DFT results

Calculations on orthorhombic NaLiTa2O6 (Cmmm) with r2SCAN+rVV10 yield a harmonic mean of the directional hole effective masses of 1.647 m₀.
Calculations on Al2InGa3N6 (C2/m) with r2SCAN+D3(BJ) yield a harmonic mean of the directional hole effective masses of 0.546 m₀, a GH of 151.3 GPa, a Young's modulus (Voigt–Reuss–Hill average) of 376.4 GPa, an ω_max(Γ) of the simulation cell of 721.9 cm^-1, a formation energy referenced to the R-3m phases of InGaN2 and AlGaN2 of 58.78 meV/atom and a Poisson's ratio from the Hill-averaged bulk and shear moduli of 0.243.
With GLLB-SC, we obtain for SrCdZnAs2 (P3m1) a harmonic mean of the directional hole effective masses of 0.137 m₀.
Calculations on Cd4S2TeSe (Pm) with DFT-PBEsol (remark: doubtful) yield a harmonic mean of the directional hole effective masses of 0.158 m₀.